Calculated properties

compound & space group & system & functional & remark & result \\
\hline
Nb$_3$C$_2$I & P$\bar{3}$m1, #164 & neutral I-on-Nb antisite (6-fold site), 24 atoms/cell & PBEsol & - & density of states within about 0.4 eV of the Fermi level 0.511 states/eV per atom \\
rock-salt NbC & Fm-3m & neutral Nb vacancy, 54-atom cell & r2SCAN & - & density of states within about 0.4 eV of the Fermi level 0.314 states/eV per atom \\
Zr6CoAlGa & P-6 & - & PBE & - & density of states within about 0.4 eV of the Fermi level 1.034 states/eV per atom \\
CuAl2-type chromium diantimonide & - & (101)-oriented surface, 8.5-Å-thick slab & r2SCAN & - & density of states within about 0.4 eV of the Fermi level 0.577 states/eV per atom; spin polarisation near the Fermi level 10.95 %; largest spin moment on one atom 3.442 μB \\
PbSiSe3 & R3m & Ga substituting for Pb, 14.3% Ga & LDA & - & density of states within about 0.4 eV of the Fermi level 0.158 states/eV per atom \\
Si$_5$C$_3$Ge$_2$ & I$\bar{4}$m2, #119 & C-site N (site 1 of 2), with 16.7% nitrogen & PBE+D3(BJ) & - & density of states within about 0.4 eV of the Fermi level 0.219 states/eV per atom \\
famatinite-type Cu$_3$AsSe$_4$ & - & - & r2SCAN & - & density of states within about 0.4 eV of the Fermi level 0.350 states/eV per atom \\
NbMoCN & P3m1, #156 & - & WC & - & density of states within about 0.4 eV of the Fermi level 0.328 states/eV per atom \\
Ti$_2$Sn$_2$S$_7$Te & Pm, #6 & neutral vacant S site (site 7 of 7), 24 atoms/cell & PBE+D3(BJ) & doubtful & density of states within about 0.4 eV of the Fermi level 0.189 states/eV per atom \\
rutile-type osmium dioxide & - & neutral vacant O site, 24 atoms/cell & PBEsol & - & density of states within about 0.4 eV of the Fermi level 0.649 states/eV per atom \\
CdAl7 & P2/m & Zn substituting for Al (site 4 of 5), 7.14% Zn & PBE & - & density of states within about 0.4 eV of the Fermi level 0.396 states/eV per atom \\
HfTiGeSi$_3$ & C2, #5 & - & LDA & - & density of states within about 0.4 eV of the Fermi level 0.341 states/eV per atom \\
Nb3Ir & Pm-3n & neutral Ir vacancy, 32-atom cell & PBE & - & density of states within about 0.4 eV of the Fermi level 0.860 states/eV per atom \\
Pt$_2$Ge & P31m, #157 & neutral vacant Pt site (10-fold site), 27 atoms/cell & r2SCAN & - & density of states within about 0.4 eV of the Fermi level 0.232 states/eV per atom \\
InGaAsSb & R3m, #160 & - & PBEsol & - & density of states within about 0.4 eV of the Fermi level 0.118 states/eV per atom \\
Ru$_3$IrNi$_2$Al$_6$ & P4mm, #99 & Ni-site Zn (site 2 of 2), 1 out of 4 & PBE & doubtful: the average over energy may be far from the value at the Fermi level itself, and can even change the other way & density of states within about 0.4 eV of the Fermi level 0.353 states/eV per atom \\
ordered WGe$_{0.75}$Si$_{1.25}$ & Amm2, #38 & neutral vacant W site (next to 6 Ge and 4 Si), 24 atoms/cell & optB88-vdW & - & density of states within about 0.4 eV of the Fermi level 0.239 states/eV per atom \\
corundum V2O3 & R-3c & neutral O vacancy, 40-atom cell & r2SCAN & - & density of states within about 0.4 eV of the Fermi level 0.534 states/eV per atom; spin polarisation near the Fermi level 61.96 %; net spin moment of the cell 29.77 μB; largest spin moment on one atom 1.492 μB \\
LiCu$_2$P$_2$ & I4/mmm, #139 & neutral P-on-Li antisite, 25 atoms/cell & PBE & - & density of states within about 0.4 eV of the Fermi level 0.256 states/eV per atom \\
MgTi2O4 & Cmcm & - & PBEsol & - & density of states within about 0.4 eV of the Fermi level 0.414 states/eV per atom \\
NbWS3Se & P3m1 & As substituting for S (site 3 of 3), 8.33% As & PBE+D3(BJ) & doubtful & density of states within about 0.4 eV of the Fermi level 0.492 states/eV per atom \\
GeSi$_4$C & P3m1, #156 & Ge-site As, 1 out of 4 & GFN1-xTB (tight binding) & - & density of states within about 0.4 eV of the Fermi level 0.182 states/eV per atom \\
HfMoCN & P3m1, #156 & Mo-site Sn, with 11.1% tin & LDA & - & density of states within about 0.4 eV of the Fermi level 0.430 states/eV per atom \\
Ti$_2$TaNbC$_4$ & Cm, #8 & - & WC & - & density of states within about 0.4 eV of the Fermi level 0.305 states/eV per atom \\
ordered Si$_{0.5}$Ge$_{0.25}$Sn$_{0.25}$ & P3m1, #156 & Si-site Ga (next to 3 Si and 1 Sn), with 25% gallium & PBE & - & density of states within about 0.4 eV of the Fermi level 0.226 states/eV per atom \\
Hf$_4$Zr$_2$C$_3$N$_3$ & Cm, #8 & neutral vacant Hf site (next to 3 C and 3 N), 24 atoms/cell & PBE & - & density of states within about 0.4 eV of the Fermi level 0.160 states/eV per atom \\
PtPdCd$_2$ & C2/m, #12 & - & r2SCAN & - & density of states within about 0.4 eV of the Fermi level 0.424 states/eV per atom \\
TaSiAs & P4/nmm, #129 & Ta-site Zr, with 25% zirconium & PBE & - & density of states within about 0.4 eV of the Fermi level 0.259 states/eV per atom \\
HfZr$_2$TiN$_4$ & P2/m, #10 & Zr-site W (site 2 of 2), +1.2% biaxial strain in the (001) plane ({0001} of the parent hexagonal lattice), 25% W doping & rSCAN & - & density of states within about 0.4 eV of the Fermi level 0.382 states/eV per atom \\
IrPt2Cu3 & P3m1 & Ga substituting for Pt (next to 6 Cu and 6 Pt), 12.5% Ga & PBE & - & density of states within about 0.4 eV of the Fermi level 0.758 states/eV per atom; largest spin moment on one atom 0.008 μB \\
TiOsP & P$\bar{6}$2m, #189 & Ti-site Nb, with 16.7% niobium & PBE & - & density of states within about 0.4 eV of the Fermi level 0.582 states/eV per atom \\
LaIrSi$_3$ & I4mm, #107 & - & optB88-vdW & - & density of states within about 0.4 eV of the Fermi level 0.321 states/eV per atom \\